compound  symmetry  method  shear modulus [GPa]  Young's modulus [GPa]
In2S3  Ia-3  r2SCAN+rVV10  23  63
CsNi6In4Sb4  P6/mmm  r2SCAN+rVV10  22  56
Be8Hg2Po7Te3  P1  r²SCAN  29  73
LaNi2In2  C2/m  GGA-PBEsol  30  81
SrBe4O5  C2  r²SCAN  87  218
BaLaCuTiO6  P4/mmm  r2SCAN+U  95  239
In2SnO5  Pnma  r²SCAN  64  173
MgZn2Be3S6  Pna21  r²SCAN  44  112